When a nitrogen-on-oxygen antisite (N_O) in sinoite (Si₂N₂O) (charge 0, spin 1/2, about Cs symmetry, nucleus: Si with 1 O at 1.62 Å and 3 N at 1.72 to 1.73 Å, 3.14 Å from the atom with the most spin, mean of 2 alike) is calculated with HSE (remark: the isotropic part lacks core polarization), the ²⁹Si HFC A_xx (principal value of smallest magnitude) is 0.31 MHz, the ²⁹Si principal hyperfine coupling constant (intermediate in magnitude) is 1.47 MHz and the ²⁹Si HF tensor principal value A_ii (largest in magnitude) is 1.66 MHz.
When the reaction [C4H9S]* + Hf(NMe2)4 → NMe2* + [C4H9S]Hf(NMe2)3 (Hf(NMe2)4 = tetrakis(dimethylamido)hafnium) at a full inhibitor layer of butanethiol (bound by BuSH → C4H9S* + H*; 0.7 per nm²) on dried a-SiO₂ with strained, exposed Si sites and 1.4 free OH/nm² (1.45 nm² cell) is calculated with rev-vdW-DF2//r2SCAN+rVV10 (remark: not checked against measurements; one patch of a glass that a learned potential made; the separated products may be too high; the slab has a lower form), the reaction energy from the separated reactants to the separated products is -0.22 eV.
When a germanium substitutional on magnesium (Ge_Mg) in MgO [Fm3̄m] (charge +2, no free-carrier scattering, 1e20 defects/cm³) is calculated with PBEsol (partly with r2SCAN force constants) + T-matrix and Boltzmann transport (remark: the same calculation in r2SCAN missed its lab check on dopants that give free carriers), the κ_L (300 K, defect mass perturbation only) is 45.7 W/(m·K).
We ran HSE06 + Boltzmann transport with a constant mean free path on CaPdPb [P6̄2m] (r2SCAN structure) (remark: the same calculation in r2SCAN missed its lab check) and found that its ordinary low-field Hall coefficient R_H for B ∥ a at 295 K (negative for electrons) is 2.54 ×10⁻¹⁰ m³/C, its ordinary Hall coefficient R_0 in the low-field limit (T = 295 K, H ∥ c, negative for electrons) is 7.84 ×10⁻¹⁰ m³/C and its orientationally averaged weak-field ordinary Hall coefficient at 295 K is 4.31 ×10⁻¹⁰ m³/C.
We ran LC-ωPBE-D3(BJ)/SMD//B3LYP-D4 on Ge–Si bond oxidation in Ge(GeH₃)(SiH₃)(OH)-SiH₃ (SiGe model cluster) by aqueous HO₂⁻ (3 further explicit waters, etchant at 1 mol/L, multistep oxidation) (remark: this method missed its lab check; the change with temperature is unreliable; ωB97M-V's barriers for Ge and SiGe are far above those from measured etch rates) and found that its base-10 logarithm of the per-bond Eyring rate in s⁻¹ at 80 °C and an etchant concentration of 1 mol L⁻¹ is 0.4.
When F on O's site in amorphous In-Ga-Zn oxide (In:Ga:Zn = 2:3:1) (at an O site originally bonded to Ga at 1.87 Å, In at 2.12 Å, In at 2.14 Å) is calculated with HISS (remark: a learned potential made the glass; not checked against measurements; one site in one model; includes a lasting rearrangement of the glass), the charge-state transition level (1−/1+) under the CBM is -0.01 eV.
When the proton dissociation step [Al(C₃H₃O₄)(H₂O)₄]^2+ <=> [Al(C₃H₂O₄)(H₂O)₄]^+ + H^+ in water (ligand, in any protonation state: malonate) is calculated with PBE0-D3(BJ)/SMD//B3LYP-D4 with 12 explicit outer waters (remark: the same calculation in ωB97M-V/SMD missed its lab check; the method's mean absolute error on like measurements is 2.2 log units), the pK_a at 25 °C is -3.3.
We ran LAK on r2SCAN geometries on a Zn atom (bonded to 4 O; 3.38 Å from the defect) at an O vacancy (charge 0; the missing O was bonded to 2 Ga and 1 Zn; nearest metals Ga at 1.4 Å, Ga at 1.6 Å, Zn at 1.7 Å, Zn at 3.3 Å and Zn at 3.4 Å) in amorphous Ga-Zn oxide (Ga:Zn = 1:5) (remark: such values missed their lab check; a learned potential made the glass) and found that its electric quadrupole interaction constant C_Q(⁶⁷Zn) is 15.5 MHz.
We ran DD-PBE0 on an interstitial O2 molecule in amorphous In-Ga oxide (In:Ga = 1:2) (at a site beside a void where it rests at charge 0 as a triplet O2 molecule, with O bonded to no metal, and O bonded to no metal) (remark: a learned potential made the glass; not checked against measurements, and a related check on crystals missed; one site in one model) and found that its effective electron correlation energy (U) is 0.88 eV.
When tetrakis(dimethylamido)hafnium adsorbed on a full inhibitor layer of (dimethylamino)trimethylsilane (bound by SiMe3(NMe2) + H* → SiC3H9* + C2H7N; 3.4 per nm²) on amorphous InGaZnO₄ with 6.9 OH/nm² (1.16 nm² cell) is calculated with optB88-vdW//r2SCAN+rVV10 (remark: not checked against measurements; one patch of a glass that a learned potential made; the slab has a lower form), the molecular E_ads, negative for exothermic adsorption is -0.86 eV.
We ran ωB97M-V//PBE0-D3(BJ) on the gas-phase reaction HfCl3(OtBu) → HfCl3 + OtBu (remark: not checked against measurements) and found that its bond strength as the dissociation enthalpy at T = 298 K is 523.1 kJ/mol, its Gibbs free energy change of the reaction at 298 K and 1 bar is 470 kJ/mol, its Gibbs free energy change of the reaction at 500 K and 1 bar is 432 kJ/mol and its Gibbs free energy change of the reaction at 700 K and 1 bar is 394 kJ/mol.
We ran ωB97M-V//ωB97X-D3(BJ) on the fragmentation pathway [ZnFBr]⁺ → ZnBr + [F]⁺ (gas phase) (remark: not checked against measurements) and found that its D(0 K) is 11.46 eV.
We ran r²SCAN on a tungsten substitutional on hafnium (W_Hf) in baddeleyite-type HfO₂ (in its lowest form at each charge) (remark: not checked against measurements) and found that its relaxation volume in charge state +1 with the Fermi level at the valence band maximum is -4.6 Å3 and its relaxation volume of the defect with charge +1, electron chemical potential at the CBM is -3.7 Å3.
We ran scalar-relativistic r2SCAN on an isolated pair of neutral Na and Ga atoms (lowest electronic state found, relative to the separate atoms) (remark: not checked against measurements) and found that its pair interaction energy at an interatomic distance of 0.45 Å is 926.3 eV, its pair interaction energy at an interatomic distance of 0.5 Å is 682.1 eV, its pair interaction energy at an interatomic distance of 0.6 Å is 395.5 eV, its pair interaction energy at an interatomic distance of 0.7 Å is 243.0 eV, its pair interaction energy at an interatomic distance of 0.8 Å is 146.8 eV and its pair interaction energy at an interatomic distance of 0.9 Å is 88.49 eV.
We ran r2SCAN+rVV10 on o-Hf₀.₅Zr₀.₅O₂ (Pca2₁, polar) ((111) film at -2% biaxial strain, one quasi-random Hf16Zr16O64 cell, uniform polarization reversal with oxygen crossing the cation planes, through Pbcm) (remark: this method missed its lab check; real films switch at far lower fields) and found that its homogeneous-switching coercive field from the path's steepest slope, forward is 14.6 MV/cm and its intrinsic coercive field for backward switching, from the steepest slope of the energy path is 14.6 MV/cm.
When the reaction Ru(tmm)(CO)3 → C7H5O3Ru* + H* (by C-H scission; Ru(tmm)(CO)3 = tricarbonyl(trimethylenemethane)ruthenium) on bare Ru(0001) (1.01 nm² cell) is calculated with rev-vdW-DF2//r2SCAN+rVV10 (remark: r2SCAN+rVV10 missed its lab check on barriers; the adsorbed molecule has a nearly broken bond), the E_a from the adsorbed state is 0.50 eV.
When an interstitial carbon atom (Cᵢ) in alpha-Al₂O₃ [R3̄c] (net spin 1 μB at charge -1 and 0 μB at charge -2) is calculated with r²SCAN (remark: such energies were too low in their lab check), the vertical optical emission energy, conduction band to defect, charge -1 before capture is 0.48 eV, the vertical absorption energy for exciting an electron from the defect at charge -2 to the conduction band is 4.04 eV, the E_em for hole capture at q = -2 (vertical, if radiative) is 3.11 eV and the vertical hole photoionization energy of the defect in charge state -1 is 6.67 eV.
When a shorted capacitor of tetragonal (P4mm) PbTiO3 (001) between Pt(001) electrodes (13 cation planes thick, ending in TiO2, fcc Pt strained to fit the film, abrupt single-domain model, at the interface that the polarization points toward) is calculated with r2SCAN+rVV10 (remark: not checked against measurements), the interfacial separation (outermost film cations to first electrode plane) is 2.04 angstrom, the intralayer buckling of the electrode's 1st layer is 0.00 angstrom, the σ_Bader (electrode half next to the interface) is -1.92 e/nm², the mean O Bader charge (outermost O sites of the film) is -1.18 e and the height of the film's outermost O atom relative to its last cation plane is -0.38 angstrom.
We ran GGA-PBEsol on the band of the C-H stretch of CH2 bonded to C and N (the highest in wavenumber of 3 such; 2 modes per cell) at the reacting site after the step Hf(NEtMe)4 → Hf(NEtMe)3* + NEtMe* on Si₃N₄(0001) (β phase, clean surface) (1.5 nm² cell) (remark: the product may have lower forms) and found that its mean internuclear distance r of the bonds taking part in the stretch is 1.103 angstrom.
We ran r2SCAN+rVV10 on Zn on Al(110) in pseudomorphic registry (remark: this method missed its lab check on wetting) and found that its energy change per atom on transferring metal from its unstrained bulk to monolayer 1 (negative when it wets) is -0.08 eV, its ΔE per atom for adding monolayer 2 from unstrained bulk metal is 0.14 eV, its formation energy of the first monolayer per unit area, from the bulk metal and the bare substrate is -0.12 J/m2, its adsorption energy per atom of the first monolayer, free-atom reference (positive = exothermic) is 1.77 eV and its energy per atom to bury the first monolayer beneath the top substrate layer is 0.15 eV.
When an O atom (bonded to 4 Zn; 2.61 Å from the defect) at interstitial H (charge -1; as H on metal; nearest metals Ga at 1.6 Å, Zn at 2.6 Å, Zn at 2.9 Å, Zn at 3.0 Å and Zn at 3.0 Å) in amorphous In-Ga-Zn-O (In:Ga:Zn = 1:1:4) is calculated with HSE06 on r2SCAN geometries (remark: such values missed their lab check; a learned potential made the glass; usually not the lowest form at this charge; the sign means little, as η is near 1), the C_Q(¹⁷O) is 2.89 MHz.
We ran rev-vdW-DF2 on the reaction Al(N(CH3)2)* → Al* + N(CH3)2* on Al-terminated γ-TiAl(110) (remark: this method puts whole depositions too far uphill) and found that its reaction energy with each species adsorbed separately is 0.44 eV.
We ran r²SCAN on F at the coincidence interface of Mo(001) with TiN(001) (one solute atom per 0.79 nm², matched at 8:9 surface cells, rotated by 45°, TiN strained by -0.7% and -0.7%) (remark: not checked against measurements; an idealized interface, with no sites tried inside the TiN) and found that its solute segregation energy to the free TiN fracture surface relative to a substitutional site in bulk Mo (negative if bound) is -5.69 eV.
We ran B2GP-PLYP-D3(BJ)//ωB97X-D3(BJ) on gaseous Te(iPr) (name: isopropyltellurium) (remark: not checked against measurements; an electronic state is unsure) and found that its vertical detachment energy (VDE) of the anion is 1.72 eV.
When W2NiB2 [Immm] (r2SCAN structure, axes a < b < c) is calculated with HSE, the areal ballistic conductance for transport normal to the (001) plane is 0.390 ×10¹⁵ S/m², the areal ballistic conductance for transport normal to the (100) plane is 0.411 ×10¹⁵ S/m², the areal ballistic conductance for transport normal to the (010) plane is 0.370 ×10¹⁵ S/m², the areal ballistic conductance for transport normal to the (110) plane is 0.401 ×10¹⁵ S/m², the areal ballistic conductance for transport normal to the (101) plane is 0.404 ×10¹⁵ S/m² and the areal ballistic conductance for transport normal to the (011) plane is 0.374 ×10¹⁵ S/m².
When the reaction Hf(NMe2)4 → C8H23HfN4* + H* (by C-H scission; Hf(NMe2)4 = tetrakis(dimethylamido)hafnium) at a full inhibitor layer of (dimethylamino)dimethyl(octyl)silane (bound by SiMe2(nOct)(NMe2) → SiC12H28N* + ½ H2; 1.3 per nm²), less one molecule per cell, on bare Cu(111) (1.48 nm² cell) is calculated with optB88-vdW//r2SCAN+rVV10 (remark: not checked against measurements), the transition-state energy referenced to the reactants at infinite separation is -0.79 eV, the E_a from the adsorbed state is 0.83 eV and the adsorbed-product state energy with respect to the isolated reactants is -0.85 eV.
We ran r2SCAN+rVV10 on Ba-doped SrTiO₃ perovskite (1 Ba replacing Sr per 4 f.u.) ((001) film clamped to the lattice of SrVO3, space group Cmm2) (remark: not checked against measurements; for one orientation of the dopants) and found that its normalised weight w_O at the valence band edge is 0.98 and its Ti-projected weight of the conduction band edge is 0.95.
When the reaction B-N + H2 → B-H + H-N of one molecule with one B-N bond in a-BN (sp²) (at one 1.45 Å bond picked as typical, with the attacked B bonded to 3 N, and the leaving N to 3 B at angles of 116° and 130° to the bond) is calculated with PBE0-D3(BJ) on r2SCAN+rVV10 geometries (remark: not checked against measurements; the glass is a bond-switching model), the reactant complex energy with respect to the isolated molecule and the empty glass is 1.16 eV.
We ran LAK on r2SCAN geometries on an O atom (bonded to 2 In and 1 Ga at 1.84 to 2.29 Å) in amorphous In-Ga-Zn-O (In:Ga:Zn = 5:1:3) (defect-free, quenched sample 1) (remark: such values missed their lab check; a learned potential made the glass) and found that its C_Q(¹⁷O) is -2.96 MHz.
When a pair of neutral Nb and Tc atoms in vacuum (lowest electronic state found, relative to the separate atoms) is calculated with scalar-relativistic CCSD(T) (remark: not checked against measurements), the pair interaction energy at an interatomic distance of 1 Å is 176.8 eV.
When LiRhGa₂ [Fm3̄m] (r2SCAN structure) is calculated with HSE06 + Boltzmann transport with a constant mean free path (remark: not checked against measurements), the orbital magnetoresistance with the field perpendicular to the current (three-axis average, field × mean free path = 100 T nm) is 0.42 %, the orbital magnetoresistance with the field perpendicular to the current (three-axis average, field × mean free path = 1000 T nm) is 14 %, the orbital Δρ/ρ (B ∥ I, three-axis average, Bℓ = 100 T nm) is 0.24 % and the orbital Δρ/ρ (B ∥ I, three-axis average, Bℓ = 1000 T nm) is 9.6 %.
We ran HSE on N on S's site in free-standing monolayer 2H-WS2 (remark: such values missed their lab check) and found that its charge-state transition level (0/1+) referenced to the VBM is -0.12 eV, its charge-state transition level (0/1+) under the CBM is 2.48 eV, its charge-state transition energy E(+1/0) on the absolute vacuum scale is -6.23 eV, its charge-state transition level (1−/0) referenced to the VBM is 1.02 eV, its charge-state transition level (1−/0) under the CBM is 1.34 eV and its charge-state transition energy E(0/-1) on the absolute vacuum scale is -5.09 eV.